formula  system  theory  remark  reaction energy per added molecule (from 0 to 0.8 per nm²) [eV]  reaction energy per added molecule (from 0.8 to 1.7 per nm²) [eV]  reaction energy per added molecule (from 1.7 to 2.5 per nm²) [eV]  reaction energy per added molecule (from 2.5 to 3.3 per nm²) [eV]
a-HfO2 (6.7 OH/nm²)  inhibitor layer of trichloro(propyl)silane (bound by Si(nPr)Cl3 + H* → SiC3H7Cl2* + HCl), in-plane cell area 1.19 nm²  HSE06-D3(BJ)//r2SCAN+rVV10  r2SCAN+rVV10 missed its lab check on layers' densities and losses; one patch of a glass that a learned potential made  -1.16  -1.00  -0.68  -0.28